Ca2Ge4AsP3 (Pm) by SCAN+rVV10 (remark: doubtful: it includes the strain energy of another functional's geometry) → enthalpy of mixing ΔH_mix from the R3̄m end members CaGe₂P₂ and CaGe₂As₂ 3.162 meV/atom